Computed values

When SnGaInMgP4 (space group I-4, tetragonal) is calculated with ensemble Monte Carlo (on r2SCAN's valleys corrected by HSE06), the (v_peak − vd(2E_peak))/v_peak for electrons is 24 %, the electron vd,max is 1.78 10⁷ cm/s, the field E at which electron vd reaches 90% of v_max is 12 kV/cm, the electron mobility parallel to the electric field (Monte Carlo) is 2300 cm²/(V s), the field E_peak of maximum electron drift velocity is 17 kV/cm and the average electron energy at 100 kV/cm is 0.438 eV.

We ran ensemble Monte Carlo (on r2SCAN's valleys corrected by HSE06) on AlGa3Li2As2Te4 (space group P-4m2, tetragonal) and found that its (v_peak − vd(2E_peak))/v_peak for electrons is 19 %, its electron vd,max is 1.19 10⁷ cm/s, its field E at which electron vd reaches 90% of v_max is 33 kV/cm, its electron mobility parallel to the electric field (Monte Carlo) is 510 cm²/(V s), its average electron energy at 100 kV/cm is 0.379 eV and its average electron transit velocity for the first 50 nm traveled in a 100 kV/cm field is 1.76 10⁷ cm/s.

When InLi3P2 (space group Cmce, orthorhombic) is calculated with ensemble Monte Carlo (on r2SCAN's valleys corrected by HSE06), the (v_peak − vd(2E_peak))/v_peak for electrons is 17 %, the electron vd,max is 1.27 10⁷ cm/s, the field E at which electron vd reaches 90% of v_max is 78 kV/cm, the electron mobility parallel to the electric field (Monte Carlo) is 300 cm²/(V s), the average electron energy at 100 kV/cm is 0.117 eV and the average electron transit velocity for the first 50 nm traveled in a 100 kV/cm field is 1.23 10⁷ cm/s.

When SrLiP (space group P63/mmc, hexagonal) is calculated with ensemble Monte Carlo (on r2SCAN's valleys corrected by HSE06), the (v_peak − vd(2E_peak))/v_peak for electrons is 19 %, the electron vd,max is 0.92 10⁷ cm/s, the field E at which electron vd reaches 90% of v_max is 150 kV/cm, the electron mobility parallel to the electric field (Monte Carlo) is 83 cm²/(V s), the average electron energy at 100 kV/cm is 0.061 eV and the average electron transit velocity for the first 50 nm traveled in a 100 kV/cm field is 0.62 10⁷ cm/s.

When ordered BeSe0.5S0.5 (space group P-4m2, tetragonal) is calculated with ensemble Monte Carlo (on r2SCAN's valleys corrected by HSE06), the (v_peak − vd(2E_peak))/v_peak for electrons is 11 %, the electron vd,max is 2.09 10⁷ cm/s, the field E at which electron vd reaches 90% of v_max is 99 kV/cm, the electron mobility parallel to the electric field (Monte Carlo) is 1000 cm²/(V s), the average electron energy at 100 kV/cm is 0.103 eV and the average electron transit velocity for the first 50 nm traveled in a 100 kV/cm field is 1.78 10⁷ cm/s.

We ran ensemble Monte Carlo (on r2SCAN's valleys corrected by HSE06) on Zn2HgSe3 (space group Cc, monoclinic) and found that its (v_peak − vd(2E_peak))/v_peak for electrons is 35 %, its electron vd,max is 1.85 10⁷ cm/s, its field E at which electron vd reaches 90% of v_max is 15 kV/cm, its electron mobility parallel to the electric field (Monte Carlo) is 1100 cm²/(V s), its field E_peak of maximum electron drift velocity is 19 kV/cm and its average electron energy at 100 kV/cm is 1.206 eV.

When BeLiP (space group F-43m, cubic) is calculated with ensemble Monte Carlo (on r2SCAN's valleys corrected by HSE06), the (v_peak − vd(2E_peak))/v_peak for electrons is 15 %, the electron vd,max is 1.90 10⁷ cm/s, the field E at which electron vd reaches 90% of v_max is 98 kV/cm, the electron mobility parallel to the electric field (Monte Carlo) is 800 cm²/(V s), the average electron energy at 100 kV/cm is 0.122 eV and the average electron transit velocity for the first 50 nm traveled in a 100 kV/cm field is 1.64 10⁷ cm/s.

We ran ensemble Monte Carlo (on r2SCAN's valleys corrected by HSE06) on CdCuAgSiTe4 (space group I-4, tetragonal) and found that its (v_peak − vd(2E_peak))/v_peak for electrons is 5 %, its electron vd,max is 0.82 10⁷ cm/s, its field E at which electron vd reaches 90% of v_max is 4.7 kV/cm, its electron mobility parallel to the electric field (Monte Carlo) is 2100 cm²/(V s), its average electron energy at 100 kV/cm is 0.546 eV and its average electron transit velocity for the first 50 nm traveled in a 100 kV/cm field is 1.90 10⁷ cm/s.

We ran ensemble Monte Carlo (on r2SCAN's valleys corrected by HSE06) on In2SrP2 (space group P63/mmc, hexagonal) and found that its (v_peak − vd(2E_peak))/v_peak for electrons is 37 %, its electron vd,max is 1.18 10⁷ cm/s, its field E at which electron vd reaches 90% of v_max is 10 kV/cm, its electron mobility parallel to the electric field (Monte Carlo) is 1500 cm²/(V s), its field E_peak of maximum electron drift velocity is 14 kV/cm and its average electron energy at 100 kV/cm is 0.366 eV.

When Cd2GeSiAs4 (space group I-4) is calculated with ensemble Monte Carlo (on r2SCAN's valleys corrected by HSE06), the (v_peak − vd(2E_peak))/v_peak for electrons is 25 %, the electron vd,max is 2.03 10⁷ cm/s, the field E at which electron vd reaches 90% of v_max is 2.6 kV/cm, the electron mobility parallel to the electric field (Monte Carlo) is 9200 cm²/(V s), the field E_peak of maximum electron drift velocity is 3.6 kV/cm and the average electron energy at 100 kV/cm is 0.713 eV.